Calculated properties

Q: What does RPA+rSE@PBEsol//r2SCAN+rVV10 give for WF₆(ads) on a-Al₂O₃, OH site density 7.2 /nm² (0.90 intact molecules per nm²) (remark: not checked against measurements; one small patch, and a learned potential made the glass; the surface is metastable, as it has a lower form; a bond of the surface opens)?
A: The adsorption energy (negative if bound) is -1.20 eV.

Task: estimate the r2SCAN molecular dynamics result for a struck Si lattice atom in silicon carbide [P6₃mc, No. 186] (4H structure, one of the nonequivalent lattice sites, 4-fold coordinated by C, 192-atom simulation cell, T = 0 K, initial velocity along [0.71 0.07 -0.78 1] at 22° to a nearest-neighbor direction, aimed 0.7 Å wide of the C atom 1.8 Å ahead) (remark: not checked against measurements; from the kinematics of one head-on collision with a free atom).
Answer: threshold Xe ion energy for any lasting displacement damage 111 eV and electron beam energy threshold for any lasting displacement damage 540 keV

Q: What does ωB97X-D3(BJ) give for gaseous MoCl2(NH2)⁺ (triplet, cation of: amidodichloromolybdenum)?
A: The distance from the molybdenum centre to a ligand chlorine atom is 2.176 Å, the Mo–N distance is 1.848 Å, the Cl–Mo–Cl angle is 114 deg and the chlorine–molybdenum–nitrogen angle is 121 deg.

Task: estimate the DFT (r2SCAN) result for an O atom (bonded to 1 In and 3 Zn; 2.96 Å from the defect) at an O vacancy holding one H (charge +1; as H on metal; the missing O was bonded to 1 Ga and 2 Zn; nearest metals Ga at 1.9 Å, Zn at 2.1 Å, Zn at 2.2 Å, Zn at 3.0 Å and Ga at 3.0 Å) in underdense amorphous InGaZnO₄ of density 5.24 g/cm³ (remark: such values missed their lab check; a learned potential made the glass; includes a lasting rearrangement of the glass).
Answer: ¹⁷O quadrupolar coupling constant C_Q 1.95 MHz and η (EFG) 0.23

Task: estimate the hybrid DFT (HSE06) result for C on Sn's site in free-standing monolayer 1T-SnS2 (remark: one charge is never the lowest in HSE06 (negative U); such values missed their lab check).
Answer: trap level Et − Ev (2+/+) 1.05 eV, trap depth Ec − Et (2+/+) 1.48 eV, ε(+2/+1) − E_vac -6.39 eV, trap level Et − Ev (+/0) 0.68 eV, trap depth Ec − Et (+/0) 1.85 eV and ε(+1/0) − E_vac -6.77 eV

Q: What does PBE0-D3(BJ) on r2SCAN+rVV10 geometries give for one CO molecule in non-crystalline silicon oxycarbide containing 9 atom % C but no H (simulation cell Si₄₂C₁₀O₆₄) (remark: not checked against measurements; the glass is a bond-switching model; for the intact gas, which may also react with the glass)?
A: The median permeation activation energy EP (5 cells, maximum along the most favorable pathway through the glass, measured from the free gas) is 0.49 eV and the migration barrier from the lowest-energy site to the highest saddle point on the most favorable path through the glass, median across 5 simulation cells is 0.84 eV.

Task: estimate the HSE06 ΔSCF on r2SCAN+rVV10 geometries result for a Si atom (bonded to 3 C and Cl) of intact adsorbed SiMe3Cl on clean β-Si₃N₄(0001) slab (coverage 0.67 × 10¹⁴ cm⁻²) (remark: not checked against measurements; the surface is metastable, as it has a lower form; at best metastable, as a reacted form is lower).
Answer: Si 2p3/2 binding energy shift relative to Si bonded to 3 C and one Cl in gas-phase SiMe3Cl 0.64 eV

Q: What does DFT (r2SCAN) give for S at a vacancy trap on the Ti sublattice of titanium disilicide [Fddd, No. 70] (S coordination: 4 Ti + 6 Si, one Si atom shifted from Si site to Ti site) (remark: not checked against measurements)?
A: The vacancy trapping energy of interstitial sulfur neglecting zero-point energy (positive when trapping is favorable) is 2.21 eV and the interstitial S–vacancy binding energy including zero-point energy (positive = attractive) is 2.21 eV.

Task: estimate the PBE0-D3(BJ)//ωB97X-D3(BJ) result for the reactant complex of the gas-phase reaction Hf(CH3)2Cp2 + Si(OH)(CH3)(OSiH3)2 → Hf(OSi(CH3)(OSiH3)2)(CH3)2Cp + CpH (singlet; second reactant: a molecular model of a silanol beside a methyl; surface modeled: a low-k organosilicate) (remark: not checked against measurements).
Answer: H_rel (298 K, separated reactants as zero) -28.2 kJ/mol

Q: What does RPBE//rev-vdW-DF2 give for NH3 adsorbed on Hf/N-terminated HfN(100) (remark: the same calculation in rev-vdW-DF2 missed its lab check on binding energies; the program warned about an electronic state)?
A: The adsorption Gibbs free energy ΔG_ads(T, p) at T = 200 °C and p = 10 Pa, harmonic approximation is 0.50 eV, the adsorption Gibbs free energy ΔG_ads(T, p) at T = 300 °C and p = 10 Pa, harmonic approximation is 0.71 eV and the adsorption Gibbs free energy ΔG_ads(T, p) at T = 400 °C and p = 10 Pa, harmonic approximation is 0.92 eV.

Q: What does HSE06-D3//r2SCAN+rVV10 give for AlMe3 adsorbed on bare β-Ga2O3(010) (coverage 0.73 per nm², reacted: split into AlC2H6 (on Ga and O) and CH3 (on Ga), 1 Al-C bond opened) (remark: not checked against measurements; counts from the monomer, though the vapour can be largely dimers; the surface is metastable, as it has a lower form; other products may be lower)?
A: The E_ads for reactive adsorption from the gas phase (negative if exothermic) is -4.85 eV.

Q: What does transition-state theory on HSE06-D3(BJ)//r2SCAN+rVV10 give for PCl3 adsorbed on H-terminated Si(110) (one H per top-layer Si atom) (at a gas pressure of 10 Pa, in a 1.25 nm² simulation cell) (remark: not checked against measurements)?
A: The log10 θeq of the intact molecule at 250 °C, neglecting reactions is -8.6.